Calculated properties

crystal  space group  case  functional  remark  result
FeNi3B4  Pm  neutral O interstitial, 32-atom cell  PBEsol  -  mean density of states in a window of roughly ±0.4 eV centred on E_F 0.410 states/eV per atom; degree of spin polarisation around E_F -2.11 %; total spin moment per cell 0.731 Bohr magnetons; maximum local spin moment 0.373 Bohr magnetons
Si3CGe2  P3m1  -  optB88-vdW  -  mean density of states in a window of roughly ±0.4 eV centred on E_F 0.124 states/eV per atom
trigonal MoS3TeV  P3m1, No. 156  neutral Te on the S site (site 3 of 3), 24 atoms/cell  PBE  -  mean density of states in a window of roughly ±0.4 eV centred on E_F 0.358 states/eV per atom; degree of spin polarisation around E_F -24.91 %; total spin moment per cell 2.68 Bohr magnetons; maximum local spin moment 0.810 Bohr magnetons
3R-CNb2S2  -  Ta at the Nb position, dopant: Ta, 12.5%  PBE+D3(BJ)  -  mean density of states in a window of roughly ±0.4 eV centred on E_F 0.285 states/eV per atom
orthorhombic platinum monogermanide  -  -  LAK  -  mean density of states in a window of roughly ±0.4 eV centred on E_F 0.235 states/eV per atom
trigonal Nb3S7SeW  P3m1, No. 156  neutral S vacancy (site 6 of 7), 36 atoms/cell  PBE+D3(BJ)  doubtful  mean density of states in a window of roughly ±0.4 eV centred on E_F 0.570 states/eV per atom
trigonal ordered Mg0.5Cd0.5  P3m1, No. 156  In at the Cd position (site 2 of 3), 8.33% In doping, +1.5% biaxial strain in the (0001) plane  PBE  -  mean density of states in a window of roughly ±0.4 eV centred on E_F 0.376 states/eV per atom
orthorhombic ordered Ta0.5Nb0.5B  Amm2, No. 38  Cl at the B position (site 1 of 2), dopant: Cl, 7.14%  r2SCAN  -  mean density of states in a window of roughly ±0.4 eV centred on E_F 0.315 states/eV per atom
monoclinic ordered Sn0.2Si0.3Ge0.5  Cm, No. 8  -  PBE  -  mean density of states in a window of roughly ±0.4 eV centred on E_F 0.085 states/eV per atom
rhombohedral C4NbTi3  R-3m, No. 166  P at the C position (next to 6 Ti), substitution level 1/16  SCAN  -  mean density of states in a window of roughly ±0.4 eV centred on E_F 0.245 states/eV per atom
Sc4CuAgAl2  P4/mmm  -  LDA  -  mean density of states in a window of roughly ±0.4 eV centred on E_F 0.838 states/eV per atom; excess enthalpy over a mechanical mixture of Fm-3m Sc2CuAl and Fm-3m Sc2AgAl -1.606 meV/atom
hexagonal Al3NiPd2Y3  P-6, No. 174  -  PBEsol  -  mean density of states in a window of roughly ±0.4 eV centred on E_F 0.667 states/eV per atom; excess enthalpy over a mechanical mixture of P-62m YNiAl and P-62m YPdAl 9.281 meV/atom